DFT (r2SCAN) gives an Au substitutional on Zn (AuZn) in ZnO (net spin 0 μB at charge +1 and 1 μB at charge 0) (remark: one vibration describes it poorly; from an extrapolated curve; such values missed their lab check) a Huang Rhys factor (charge +1, from the geometry of charge 0) of 11 and a Huang Rhys factor (charge 0, from the geometry of charge +1) of 43.

r2SCAN ΔSCF on HSE06 geometries predicts that a Hf atom (bonded to 6 O at 1.94 to 2.44 Å; 2.0 Å from the defect's centre; 3.4 Å into the amorphous HfO2 from the SiO2/HfO2 interface nearest the channel's upper face) at an O vacancy (charge +2; 3.5 Å into the amorphous HfO2 from the SiO2/HfO2 interface nearest the channel's upper face) in a stack of HfO2/SiO2/Si(110) (remark: atoms' shifts narrowly missed their lab check; one small model of the interface; includes a wider rearrangement of the stack; atoms move off their sites; the defect has rebonded away from its first site; without the defect, a final state kept from drawing electrons into an empty level; a final state kept from drawing electrons into an empty level; the frozen core made Hf's shifts 21% too large in test molecules) has a core-level Hf 4f binding-energy shift (relative to the same atom without the defect) of 0.50 eV.

PBEsol on HSE06 geometries gives an interstitial vanadium atom in zinc-blende Si0.5Ge0.5 (an ordered alloy, charge +1, spin 2, about Td symmetry, nucleus: Si with 4 Ge at 2.38 to 2.46 Å and 1 V at 2.51 Å, 2.51 Å from the atom with the most spin, mean of 4 alike) (remark: the ground state is unsure; not a gapped ground state in this method) a net spin on the atom (in its Voronoi cell) of 0.099 electrons.

HSE06 on r2SCAN+rVV10 geometries predicts that monoclinic (P21/c) Hf0.5Zr0.5O2 with Y on 6.25% of the cation sites and W on 3.12% of the cation sites (stress-free, one quasi-random Zr15Hf14Y2WO64 cell) (remark: not checked against measurements) has a highest filled level relative to the polar Pca21 phase's (aligned at the anions) of 0.01 eV and a lowest empty level relative to the polar Pca21 phase's (aligned at the anions) of -0.09 eV.

r2SCAN+rVV10 gives cluster of 3 Nb atoms on Ta(110) (lowest form found, unreacted with the surface) (remark: this method missed its lab check) a binding energy per atom against isolated adatoms (positive if bound) of 0.42 eV, an energy to detach one atom as an isolated adatom of 0.70 eV, an energy per atom relative to the bulk metal of 0.53 eV and a binding energy per atom against free atoms (positive if bound) of 6.23 eV.

r2SCAN on HSE06 geometries gives a missing Ga atom neighboring a Sn substitutional on Ga (VGa–SnGa) in GaN (charge +1, spin 3/2, about Cs symmetry, nucleus: Ga with 4 N at 1.93 to 1.95 Å, 3.91 Å from the atom with the most spin) (remark: the ground state is unsure) a quadrupole coupling eQVzz/h of ⁶⁹Ga of 11.9 MHz and a net spin on the atom (in its Voronoi cell) of -0.004 electrons.

harmonic transition-state theory on optB88-vdW//rev-vdW-DF2 gives Ni(CO)* → Ni* + CO* (NiSi2(111), Si-terminated, precovered with 10.4 Si nm⁻²) (1.15 nm² cell) (remark: the same calculation in rev-vdW-DF2 missed its lab check on clean surfaces' barriers; the surface itself rearranges) a log10 of the forward rate constant in s⁻¹ (200 °C) of -1.7, a log10 of the forward rate constant in s⁻¹ (300 °C) of 0.7, a log10 of the forward rate constant in s⁻¹ (400 °C) of 2.5 and a log10 of the backward rate constant in s⁻¹ (300 °C, per site at unit coverages) of 10.7.

DFT (LDA) gives polar orthorhombic (Pca21) HfO2 with Sc on 12.5% of the cation sites and compensating vacancies on 3.12% of the O sites ((001) film at -2% biaxial strain, one quasi-random Hf28Sc4O62 cell, lowest unconstrained path found for polarization reversal in 32 formula units) (remark: not checked against measurements; the path passes a structure below both polar states) a switching barrier of 24.6 meV per formula unit.

hybrid DFT (HSE06) predicts that interstitial oxygen in low-density amorphous InGaZnO4 (5.53 g/cm³) (remark: a learned potential made the glass; not checked against measurements; it may sooner change its charge at most sites; a lower hop is often missed) has a standard deviation over sites of the lowest single-hop barrier (charge 0, the O-O bond passes to another pair of O) of 0.21 eV.

DD-r2SCAN predicts that an interstitial H atom neighboring a W substitutional on Hf (H_i–W_Hf) in ordered Hf0.5Zr0.5O2 in Pc (net spin 1 μB at charge 0 and 2 μB at charge -1, in a metastable form at charge -1) (remark: the host also self-traps holes; such values missed their lab check) has a vertical emission energy if radiative (hole capture at charge -1) of 3.03 eV and a vertical photoionization energy (hole release from charge 0) of 6.20 eV.

hybrid DFT (HSE06) predicts that a vacancy of B in BN in F-43m (net spin 3 μB at charge 0 and 2 μB at charge -1) (remark: the carrier changes its orbital on the way; such barriers missed their lab check, and real ones can be far lower) has a classical capture barrier from the configuration-coordinate curves (hole capture at charge -1) of 2.42 eV and a Marcus capture barrier (hole capture at charge -1) of 1.62 eV.

hybrid DFT (HSE06) predicts that N at a substitutional site neighboring Al at a substitutional site (NGe–AlGe) in Ge (at the measured lattice, charge -1, spin 1/2, about Cs symmetry, nucleus: Ge with 4 Ge at 2.45 Å, 6.2 Å from the atom with the most spin, mean of 2 alike) (remark: this charge is never the stable one; the isotropic part lacks core polarization) has a principal ⁷³Ge hyperfine value (smallest in size) of -8.34 MHz, a principal ⁷³Ge hyperfine value (middle in size) of -8.60 MHz and a principal ⁷³Ge hyperfine value (largest in size) of -11.7 MHz.

G0W0@ωB97X-D3(BJ)//ωB97X-D3(BJ) predicts that gaseous ZrCl4(thf) (name: tetrachloro(tetrahydrofuran)zirconium) (remark: not checked against measurements) has a binding energy of occupied level 7 (counted from the highest, with levels of like energy grouped) of 12.4 eV, a binding energy of occupied level 8 (counted from the highest, with levels of like energy grouped) of 12.9 eV, a binding energy of occupied level 9 (counted from the highest, with levels of like energy grouped) of 13.1 eV, a binding energy of occupied level 10 (counted from the highest, with levels of like energy grouped) of 13.2 eV, a binding energy of occupied level 11 (counted from the highest, with levels of like energy grouped) of 13.4 eV and a binding energy of occupied level 12 (counted from the highest, with levels of like energy grouped) of 13.8 eV.

HISS gives a-InGaZnO (In:Ga:Zn = 5:1:3) with one O atom replaced by Cl (at an O site originally bonded to Zn at 1.99 Å, In at 2.08 Å, Zn at 2.12 Å, In at 2.19 Å, Fermi level at the conduction band minimum, against ½Cl2 and ½O2) (remark: a learned potential made the glass; not checked against measurements; one site in one model; may include the glass's own relaxation) a formation energy (charge +1) of 1.45 eV.

RPBE ΔSCF on r2SCAN+rVV10 geometries gives a Hf atom (in C9H24HfN3; bonded to 3 N, and to 2 O of the surface) of reacted Hf(NEtMe)4 (split into C9H24HfN3 (on Mo and O) and C3H8N (on Mo)) on Mo(110), with half a layer of O in threefold hollows (2×1) (coverage 0.55 per nm²) (remark: its lab check passed, but had no case like this; its calibration, in a metal, may not carry over; other products may be lower; less sure for a transition metal in a compound) a core-level Hf 4f7/2 binding energy (from the Fermi level, calibrated to one measured line) of 15.47 eV.

DFT (r2SCAN) predicts that a Ga atom (bonded to 4 O; 3.65 Å from the defect) at an O vacancy (charge +2; the missing O was bonded to 2 Ga and 1 Zn; nearest metals Ga at 1.9 Å, Zn at 2.0 Å, Ga at 2.7 Å, Ga at 3.3 Å and Zn at 3.4 Å) in amorphous Ga-Zn oxide (Ga:Zn = 1:1) (remark: not checked against measurements; a learned potential made the glass; without the cell's charged background, about 0.2 eV higher per unit of positive charge; with the core hole its sign may differ) has an initial-state Ga 1s binding-energy shift (relative to its element's mean in the defect-free film) of 0.26 eV and an initial-state Ga 1s binding-energy shift (relative to the same atom without the defect) of 0.06 eV.

DFT (r2SCAN) gives the recoil ejection of H from the surface of H-Si(111) with one Si-H bond on each topmost Si atom (kick 50° from the outward normal at a random open azimuth to the H atom, which has 1 H-Si bond to the surface and is outermost, 1.15 nm² cell at 0 K) (remark: this method missed its lab check on differences between elements' cohesive energies) a frozen-atom removal energy (to take neutral H far away with every atom frozen) of 3.51 eV.

DD-PBE0 on r2SCAN geometries predicts that interstitial Co in amorphous AlN (charge +1, mean over cells) (remark: not checked against measurements; a learned potential made the glass; a saddle is unconfirmed) has a barrier to migrate 10 Å from its lowest site of 2.60 eV.

LAK with a full core hole on r2SCAN geometries predicts that an O atom (of a hydroxyl; neighbours In at 2.18 Å (which has 6 O), In at 2.35 Å (6 O), In at 2.36 Å (6 O); H at 0.974 Å; 0.97 Å from the defect) at interstitial H (charge +1; as a hydroxyl; nearest metals In at 2.7 Å, In at 2.8 Å, In at 2.9 Å, In at 2.9 Å and In at 3.0 Å) in a-In–Ga–Zn–O with cation ratio In:Ga:Zn = 2:3:1 (1 eV broadening, energy scale calibrated to ZnO's measured peak) (remark: not checked against measurements; a learned potential made the glass) has a peak cross-section of the O K-edge absorption (1st of 4 peaks) of 1.33 Mb, a peak cross-section of the O K-edge absorption (2nd of 4 peaks) of 0.98 Mb, a peak cross-section of the O K-edge absorption (3rd of 4 peaks) of 0.45 Mb and a peak cross-section of the O K-edge absorption (4th of 4 peaks) of 0.44 Mb.

DFT (r2SCAN) gives a Ga atom (bonded to 5 O; 3.91 Å from the defect) at an O vacancy (charge 0; the missing O was bonded to 4 Ga; nearest metals Ga at 2.0 Å, Ga at 2.1 Å, Ga at 2.3 Å, Ga at 2.3 Å and Ga at 3.1 Å) in amorphous Ga2O3 (remark: such values missed their lab check; a learned potential made the glass) a quadrupole coupling C_Q of ⁷¹Ga of -23.2 MHz and a field-gradient asymmetry η of 0.62.

PBE0-D3(BJ)//ωB97X-D3(BJ) predicts that the gas-phase protolysis Ta(CH3)2Cl3 + HCl → Ta(CH3)Cl4 + CH4 (remark: the same calculation in ωB97M-V missed its lab check on transition metals' reaction enthalpies) has a reaction enthalpy at 298 K of -140.7 kJ/mol.

hybrid DFT (HSE06) gives a Na substitutional on Mg neighboring a B substitutional on Mg (NaMg–BMg) in MgO (in its lowest form at each charge) (remark: the supercell may bias an open shell's anisotropy; a charge isn't stable at this strain; not checked against measurements) a transition level above the valence band top at +2% biaxial strain in the (001) plane in the most favourable orientation (0/-1) of 6.297 eV.

r2SCAN+rVV10 on r2SCAN geometries gives the recoil ejection of AlF2 from the surface of rearranged form of amorphous Al2O3 with OH, then modified (added HF: 1.8 per nm²) (kick along the outward normal to the group AlF2 as a whole, which has 2 Al-O bonds to the surface and whose Al lies 1.68 Å below the highest atom, 1.11 nm² cell at 0 K) (remark: not checked against measurements; a learned potential made the glass) a frozen-atom removal energy (to take neutral AlF2 far away with every atom frozen) of 8.60 eV.

HSE06 on r2SCAN geometries gives a Ga atom (bonded to 4 O; 3.51 Å from the defect) at an O vacancy (charge 0; the missing O was bonded to 2 Ga and 1 Zn; nearest metals Ga at 1.7 Å, Zn at 1.7 Å, Ga at 2.4 Å, Ga at 3.2 Å and Ga at 3.5 Å) in amorphous Ga-Zn-O with Ga:Zn = 2:1 (remark: such values missed their lab check; a learned potential made the glass) a quadrupole coupling C_Q of ⁷¹Ga of 26.5 MHz.

DFT (r2SCAN) gives C on O's site next to Sn on Hf's site in monoclinic HfO2 in P21/c (on the O site with 3 Hf neighbours at a mean 2.08 Å, net spin 1 μB at charge +3 and 0 μB at charge +2) (remark: it has rearranged away from the named sites; one charge is never the lowest (negative U); such barriers missed their lab check, and real ones can be far lower) a classical capture barrier from the configuration-coordinate curves (electron capture at charge +3) of 0.71 eV and a Marcus capture barrier (electron capture at charge +3) of 0.75 eV.

HISS gives a near-interface O vacancy complexed with 2 H atoms at a-SiO2/β-Ga2O3(-201) (1.0 Å into the β-Ga2O3 from interface 1) (remark: one site in one model; the passivant doesn't stay bonded at the defect; includes a wider rearrangement of the stack; its depth differs with its charge; the same calculation in HSE06 missed its lab check) a transition level above valence band of β-Ga2O3 (+4/+2) of 2.93 eV.

DFT-PBEsol gives Pt lattice sites left vacant at random in PtAl2 in Fm-3m (5.8 per 100 lattice sites, or 17% of the Pt sites) a typical distance from Pt to the nearest Pt of 4.06 Å, a typical distance from Pt to the nearest Al of 2.52 Å and a typical distance from Al to the nearest Al of 2.86 Å.

r2SCAN on r2SCAN+rVV10 geometries gives a Cl atom (bonded to Si, and to Ti of the surface) of intact adsorbed SiH2Cl2 on hydroxyl-covered anatase TiO2(001) with a terminal OH density of 4.7 × 10¹⁴ cm⁻² (coverage 0.78 per nm²) (remark: the real surface's full reconstruction is left out; partly dissociated, with a bond stretched by over 18%) a Bader charge of Cl (ground state) of -0.66 e, a Bader charge of Cl (with the core hole, counting its charge) of 0.03 e and an adsorbate's gain of Bader electrons with the core hole (which overstates the charge transfer) of 0.24.

vdW-DF2 predicts that TaCl5/Pt(111), clean surface (coverage 0.94 per nm², intact) has a shortest bond from adsorbate Ta to surface Pt of 2.63 Å.

RPBE gives Ti/Au(111) (single adatom, 1.5% biaxial compression) (remark: not checked against measurements; the adatom is metastable, as it's lower once it enters or rearranges the surface) a hopping diffusion barrier in the easiest direction of 0.030 eV and a barrier for exchange with a surface atom of 0.130 eV.

hybrid DFT (HSE06) predicts that V_O+S near the SiO2/Si0.5Ge0.5(001) interface, with the Si0.5Ge0.5 strained to Si (0.3 Å into the Si0.5Ge0.5 from interface 1) (remark: one site in one model; not checked against measurements) has a binding energy (positive if bound) relative to a free S atom (charge 0 before and after) of 4.73 eV, a binding energy (positive if bound) relative to a free S atom (Fermi level at the VBM of Si0.5Ge0.5) of 4.73 eV, a binding energy (positive if bound) relative to a free S atom (Fermi level at mid-gap of Si0.5Ge0.5) of 4.73 eV and a binding energy (positive if bound) relative to a free S atom (Fermi level at the CBM of Si0.5Ge0.5) of 4.73 eV.

ωB97X-D3(BJ) predicts that gaseous Cr(C6H6)(CO)3⁺ (doublet, cation of: (benzene)tricarbonylchromium) has a shortest Cr-C distance (center to ligand) of 1.920 Å, a longest Cr-C distance (center to ligand) of 2.289 Å, a smallest C-Cr-C angle of 85 degrees, a largest C-Cr-C angle of 97 degrees, a smallest C-Cr-C6H6 angle of 123 degrees and a largest C-Cr-C6H6 angle of 127 degrees.